DFT results

| crystal | space group | case | functional | remark | ⁷³Ge isotropic HF parameter a [MHz] | b(⁷³Ge) (hyperfine tensor with A∥ = a + 2b) [MHz] |
|---|---|---|---|---|---|---|
| zinc-blende SiGe | F-43m | Cu on Si's site, an ordered alloy, charge -2, spin 1/2, about Cs symmetry, nucleus: Ge with 1 Cu at 2.32 Å and 3 Si at 2.37 to 2.42 Å, 3.72 Å from the atom with the most spin, mean of 2 alike | DD-PBE0 on HSE06 geometries | the isotropic part lacks core polarization | -22.8 | -2.91 |
| diamond-cubic Ge | Fd-3m | vacancy of Ge next to interstitial F, at the measured lattice, charge -2, spin 1/2, about C1 symmetry, nucleus: Ge with 4 Ge at 2.46 to 2.54 Å, 5.61 Å from the atom with the most spin | r²SCAN on HSE06 geometries | probably depends on the cell's size; sensitive to the k-mesh; the isotropic part lacks core polarization | -31.9 | -2.98 |